## wurtzite indium(III) antimonide, Ti_In
r²SCAN+rVV10, against HSE06's band edges results
donor CTL below the CB minimum: 0.22 eV
ionization energy of the deepest defect level, measured from the nearer band edge: 0.15 eV